Crystal	Symmetry	System	Method	Remark	Result
HfZrO4	Pc	Ta on Hf's site next to a vacancy of Zr, polar orthorhombic phase, Hf and Zr in alternate (001) planes, charge -1	r2SCAN	such values missed their lab check, which had only other elements	defect-induced change in the 3d binding energy of one zirconium atom 4.0 Å from the center of the defect (initial-state model, relative to the perfect crystal) -0.13 eV; defect-induced change in the 3d binding energy of one zirconium atom 4.6 Å from the center of the defect (initial-state model, relative to the perfect crystal) -0.45 eV; defect-induced change in the 4f binding energy of one hafnium atom 4.6 Å from the center of the defect (initial-state model, relative to the perfect crystal) -0.34 eV; defect-induced change in the 3d binding energy of one zirconium atom 4.8 Å from the center of the defect (initial-state model, relative to the perfect crystal) -0.05 eV; defect-induced change in the 4f binding energy of one hafnium atom 5.6 Å from the center of the defect (initial-state model, relative to the perfect crystal) -0.36 eV
monoclinic ZrO2	P21/c	Ge on Zr's site next to Ge on Zr's site, charge 0	r2SCAN	such values missed their lab check, which had only other elements	defect-induced change in the 3d binding energy of one zirconium atom 2.8 Å from the center of the defect (initial-state model, relative to the perfect crystal) 0.03 eV; defect-induced change in the 3d binding energy of one zirconium atom 5.4 Å from the center of the defect (initial-state model, relative to the perfect crystal) 0.25 eV